DFT results

HgPbSe2 (space group P-4m2)
functional: r2SCAN meta-GGA
volume: 34.5 Å³/atom

Se5S3 (space group P1), under 2 GPa
functional: PET-OMAD-S+D3(BJ) (machine-learned potential)
remark: without LO-TO splitting
top optical phonon: 393 cm-1

CrGeN2 (space group P63/mmc)
functional: HSE06 hybrid DFT
volume: 9.8 Å³/atom

VRe (space group Pm-3m)
functional: r2SCAN meta-GGA
phonon-limited resistivity at 300 K: 10.6 μΩ cm

Cd2SrBr6 (space group P-62m)
functional: LAK
remark: doubtful
hole mass (harmonic mean over directions): 1.608 m_e

TaIrTiAl (space group F-43m)
functional: HSE06 hybrid DFT
remark: not the ground state
bulk modulus: 204 GPa

Ti2Mo (space group Cmcm)
functional: vdW-DF3-opt2
density of states within about 0.2 eV of the Fermi level: 1.280 states/eV per atom

AgCu2I4 (space group P-42m), +2.4% biaxial strain parallel to (001), zero out-of-plane strain
functional: HSE06 hybrid DFT
remark: doubtful: the k-mesh, or the interpolation on it, may be too coarse
density of states within about 0.2 eV of the Fermi level: 0.834 states/eV per atom

anti-CdI2-type Ti2O (space group P-3m1), +2% uniaxial strain along [1-100], other dimensions held
functional: PBEsol+DMFT
largest lasting moment of a d shell in the paramagnet: 0.084 μB
largest instantaneous moment of a d shell: 1.578 μB
mass enhancement of the quasiparticles: 1.228

YSeCl (space group Pmmn)
functional: r2SCAN+D3(BJ)
volume: 28.6 Å³/atom

AuHg2GaTe4 (space group I-42m)
functional: r2SCAN meta-GGA
density: 7.480 g/cm³
mean distance to the nearest neighbour: 2.715 Å
lattice constant a: 6.395 Å
lattice constant c: 12.79 Å
mean distance from the Au site to its 4 nearest neighbours: 2.749 Å

NbCo2Cu (space group Fm-3m), +1.5% biaxial strain parallel to (001), zero out-of-plane strain
functional: AM05
density of states within about 0.2 eV of the Fermi level: 0.395 states/eV per atom
mean Fermi velocity: 3.399 10⁵ m/s
energy relative to the unstrained cell: 7.790 meV/atom
mean in-plane stress, positive in tension: 6.455 GPa